First-principles data

## Mg₂Hf₂Pt₃ (#166), Ta_Hf, 1/8 substitution
HISS results
density of states within about 0.4 eV of the Fermi level: 0.339 states/eV per atom